r2SCAN+rVV10 run on α-cristobalite SiO2(101) with 4.9 single silanols per nm², band of the bend of OH bonded to Si (mixed with the Si-O stretch of OH bonded to Si; motion of the slab's own bonds; the lower in wavenumber of 2 such; one mode per cell) at the reacting site after the step O-SiMe3* + Sn(NMe2)4 → O-Sn(NMe2)3* + SiMe3(NMe2) (earlier: SiMe3(NMe2) binds at O-H and loses NMe2 as HNMe2), 1.6 nm² cell (remark: such values missed their lab check in r2SCAN+rVV10; the product may have lower forms) finished: harmonic wavenumber = 976 cm-1